formula & space group & method & E_form [eV per atom] \\
\hline
Cs3AcU2Te6 & C2/m, no. 12 & r2SCAN+rVV10 & -1.4 \\
Ba3CaRu2O9 & P-3m1, no. 164 & DFT (r2SCAN) & -2.4 \\
LaY3Se4 & P63/mmc, no. 194 & r2SCAN+rVV10 & -2.1 \\
Rb2Bi2O5 & P1, no. 1 & DFT (r2SCAN) & -1.3 \\
Sc11Pt4In9 & Cmmm, no. 65 & DFT (r2SCAN) & -0.9 \\
TbCoSn & Pnma, no. 62 & DFT (r2SCAN) & -0.5 \\
PrRhZn & Pnma & DFT (r2SCAN) & -0.7 \\
LaY2Cu2Al7 & R-3m, no. 166 & DFT (r2SCAN) & -0.5 \\
YPdCu2Ga4 & R-3m, no. 166 & DFT (r2SCAN) & -0.4 \\
GaNpSn2Br8 & P2/m, no. 10 & r2SCAN+rVV10 & -1.1 \\
Ba2AuIn7 & P4mm, no. 99 & DFT (r2SCAN) & -0.6 \\
Sr2YF8 & P-1, no. 2 & DFT (r2SCAN) & -3.9 \\